Cd2SSe (space group P3m1) by PET-OMat-S (machine-learned potential) => bulk modulus 49 GPa